tetragonal GdAmV2O8 [I-4m2] by HSE06 hybrid DFT → calculated minimum direct band gap 3.02 eV
BaMgCo2F8 [P-1] by HSE06 hybrid DFT → calculated minimum direct band gap 4.86 eV
perovskite copper selenite by HSE06 hybrid DFT → calculated minimum direct band gap 3.54 eV
orthorhombic Nd2NiO4 [Cmce] by HSE06 hybrid DFT (remark: 4f levels left out) → calculated minimum direct band gap 4.30 eV
cubic Rb2LiYbF6 [Fm-3m] by HSE06 hybrid DFT → calculated minimum direct band gap 6.68 eV
monoclinic LiAg3Pt2O6 [C2/m] by HSE06 hybrid DFT → calculated minimum direct band gap 2.72 eV, calculated band gap in the presence of spin-orbit coupling 2.35 eV, calculated direct gap E_g,dir with spin-orbit coupling included 2.73 eV
cubic Rb2NaSbCl6 [Fm-3m] by HSE06 hybrid DFT → calculated minimum direct band gap 4.09 eV, calculated band gap in the presence of spin-orbit coupling 3.80 eV, calculated direct gap E_g,dir with spin-orbit coupling included 4.00 eV
monoclinic Li2Cd3Br8 [C2/m] by r2SCAN+rVV10 → calculated minimum direct band gap 3.36 eV
trigonal NaTlTiF6 [P312] by HSE06 hybrid DFT → calculated minimum direct band gap 5.06 eV, calculated band gap in the presence of spin-orbit coupling 4.96 eV, calculated direct gap E_g,dir with spin-orbit coupling included 5.04 eV
monoclinic SbP3Se9 [Cc] by HSE06 hybrid DFT → calculated minimum direct band gap 1.90 eV, calculated band gap in the presence of spin-orbit coupling 1.75 eV, calculated direct gap E_g,dir with spin-orbit coupling included 1.84 eV
tetragonal AgInGeSe4 [I-4] by HSE06 hybrid DFT → calculated minimum direct band gap 2.01 eV, calculated band gap in the presence of spin-orbit coupling 1.92 eV; vs lab value: AgInGeSe4 (tetragonal): band gap 1.58 eV
K2NpW3O12 [R-3m] by HSE06 hybrid DFT → calculated minimum direct band gap 2.46 eV
rhombohedral Ag6OsF12 [R-3] by HSE06 hybrid DFT → calculated minimum direct band gap 0.24 eV
C20H14Br2 [P21/c] by r2SCAN+rVV10 → calculated minimum direct band gap 2.55 eV
rhombohedral Ba7Ge(BO3)6 [R-3] by HSE06 hybrid DFT → calculated minimum direct band gap 5.84 eV, calculated band gap in the presence of spin-orbit coupling 5.78 eV
monoclinic LiBaPuO5 [C2/c] by HSE06 hybrid DFT → calculated minimum direct band gap 3.15 eV